crystal  case  method  remark  result
adsorbate-free amorphous HfO₂  reaction [C6H5N]H* + HfCl4 → [C6H5N]HfCl3* + HCl at a full inhibitor layer of aniline (bound by aniline → C6H6N* + H*; 1.7 per nm²), less one molecule per cell,, A = 1.19 nm², P = 10 Pa  transition-state theory on HSE06-D3(BJ)//r²SCAN+rVV10  not checked against measurements; from a constrained structure, not a true saddle; one patch of a glass that a learned potential made; the reference layer relaxed to a lower form; the true top may be higher; with estimated vibrations  log₁₀ of the net reaction rate per surface site (s⁻¹) at 150 °C, side reactions ignored -10.1; log₁₀ of the net reaction rate per surface site (s⁻¹) at 250 °C, side reactions ignored -5.7; log₁₀ of the net reaction rate per surface site (s⁻¹) at 350 °C, side reactions ignored -2.7
a-SiO₂ with a surface OH coverage of 4.1 per nm²  reaction [C4H10O2Si]H* + Ru(EtCp)2 → [C4H10O2Si]Ru(EtCp)* + EtCpH (Ru(EtCp)2 = bis(ethylcyclopentadienyl)ruthenium) at a full inhibitor layer of butyltrihydroxysilane (bound by Si(nBu)(OH)3 + H* → SiC4H11O2* + H2O; 2.8 per nm²), A = 1.45 nm², P = 10 Pa  transition-state theory on HSE06-D3(BJ)//r²SCAN+rVV10  not checked against measurements; one patch of a glass that a learned potential made; the slab has a lower form; with estimated vibrations  log₁₀ of the net reaction rate per surface site (s⁻¹) at 150 °C, side reactions ignored -19.6; log₁₀ of the net reaction rate per surface site (s⁻¹) at 250 °C, side reactions ignored -16.5
TiN(111), with a full layer of O in the places of the next N, and H on one O in three, carrying the product of O-H* + Ru(tmm)(CO)3 → O-Ru(CO)3(tmm·H)*  reaction Ru(CO)3(tmm·H)* + H2 → RuH(CO)3(tmm·H)* + H* (with that H on an atom that held the fragment), 0.93 nm² cell, gas at 10 Pa  transition-state theory on r²SCAN+rVV10  not checked against measurements; a by-product's leaving isn't counted; a product has no bond to the surface, and might desorb; from a constrained structure, not a true saddle; other bonds change too; the precursor's own reaction is doubtful; the product can fall back, so it assumes a further step that takes 1 s; the reference surface relaxed to a lower form; with estimated vibrations  log₁₀ of the net reaction rate per surface site (s⁻¹) at 150 °C, side reactions ignored -6.8; log₁₀ of the net reaction rate per surface site (s⁻¹) at 250 °C, side reactions ignored -7.5; log₁₀ of the net reaction rate per surface site (s⁻¹) at 350 °C, side reactions ignored -8.0; log₁₀ of the net reaction rate per surface site (s⁻¹) at 450 °C, side reactions ignored -8.3
clean (110) facet of W  reaction [C3H4F3S]* + Hf(NMe2)4 → NMe2* + [C3H4F3S]Hf(NMe2)3 (Hf(NMe2)4 = tetrakis(dimethylamido)hafnium) at a full inhibitor layer of CF3C2H4SH (bound by CF3C2H4SH → C3H4SF3* + ½ H2; 6.1 per nm²), less one molecule per cell,, A = 1.48 nm², P = 10 Pa  transition-state theory on r²SCAN+rVV10  not checked against measurements; an inhibitor lifts off the surface, over an unknown barrier; from a constrained structure, not a true saddle; the final products' energy is unknown; the reference layer relaxed to a lower form; with estimated vibrations  log₁₀ of the net reaction rate per surface site (s⁻¹) at 150 °C, side reactions ignored -82.8; log₁₀ of the net reaction rate per surface site (s⁻¹) at 250 °C, side reactions ignored -68.3; log₁₀ of the net reaction rate per surface site (s⁻¹) at 350 °C, side reactions ignored -58.4
clean (0001) facet of Ru  reaction [C3H5O]* + Ru(tmm)(CO)3 → [C3H5O]Ru(tmm)(CO)2* + CO (Ru(tmm)(CO)3 = tricarbonyl(trimethylenemethane)ruthenium) at a full inhibitor layer of acetone (bound by acetone → C3H5O* + ½ H2; 4.4 per nm²), A = 1.57 nm², P = 10 Pa  transition-state theory on r²SCAN+rVV10  not checked against measurements; from a constrained structure, not a true saddle; the final products' energy is unknown; with estimated vibrations  log₁₀ of the net reaction rate per surface site (s⁻¹) at 150 °C, side reactions ignored -21.6; log₁₀ of the net reaction rate per surface site (s⁻¹) at 250 °C, side reactions ignored -17.7; log₁₀ of the net reaction rate per surface site (s⁻¹) at 350 °C, side reactions ignored -15.0